At the LDA level, PbSiGe2 (P-4m2) (+2.4% uniaxial strain along [100]) shows a volume per atom of 24.8 A^3/atom.